compound  space group  functional  result
ScTaAl2  P4/mmm, no. 123  r2SCAN meta-GGA  elastic constant C11 237 GPa; elastic constant C12 54.7 GPa; elastic constant C13 67.0 GPa; elastic constant C33 204 GPa; elastic constant C44 107 GPa; elastic constant C66 37.8 GPa
C10H9ClN2O6  P-1, no. 2  HSE06 hybrid DFT  calculated E_gap 3.90 eV
Ni4Pt4Ga  I4/mmm, no. 139  r2SCAN meta-GGA  net magnetization 0.36 T; P(E_F) -58 %
LaNpO4(OH)2  P-1, no. 2  r2SCAN meta-GGA  calculated smallest direct gap including spin–orbit coupling (SOC) 1.29 eV
BaSr(CN2)Cl2  Cm  HSE06 hybrid DFT  calculated E_gap 5.25 eV
LiRhZnSn  F-43m, no. 216  r2SCAN meta-GGA  ε″ (interband, 3 eV) 11; ε″ (interband, 5 eV) 7.0
Tl3TaSeS3  R3m  r²SCAN+rVV10 shifted to the HSE06 gap  long-wavelength index of refraction 2.66; optical dielectric constant 7.07; index of refraction at 589 nm 2.91; long-wavelength birefringence 0.040; birefringence at 589 nm 0.058; Abbe number V_d 7.8
LaMg9Al3  C2/m  r2SCAN meta-GGA  nearest-neighbour Al–Al distance 2.87 Å; first-neighbor distance r(Mg–Al) 2.87 Å; nearest-neighbour Mg–Mg distance 2.93 Å; first-neighbor distance r(La–Mg) 3.52 Å